First-principles data

Crystal  Symmetry  Method  Energy of mixing from LiBiS and LiBiSe in the P21/m structure [meV/atom]
Li4Bi4Se3S  Cm  r2SCAN meta-GGA  0.492
Li4Bi4SeS3  Cm  r2SCAN meta-GGA  0.658